crystal	system	theory	carbon-hydrogen distance in the activated complex (bond being broken) [Å]	ν_imag of the transition state (magnitude, slab frozen) [cm-1]	net charge on the adsorbate at the saddle point (Bader partitioning) [e]	ΔZPE‡ (forward) [eV]
reaction Ir(EtCp)(cod)* → Ir(cyclo[C(CHCH3)CHCHCHCH])(cod)* + H* on Ir(211) precovered with 7.7 O per nm²	1.82 nm² cell, cod: 1,5-cyclooctadiene	rev-vdW-DF2	1.64	517	0.85	-0.15